{"compound": "72ZnO·22.2ZrO2·5.8Ga2O3 glass", "method": "r2SCAN", "remark": "a learned potential made the glass", "static dielectric constant": 16.240}
{"compound": "amorphous Si38Ge28Te34", "method": "r2SCAN", "remark": "a learned potential made the glass", "static dielectric constant": 18.499}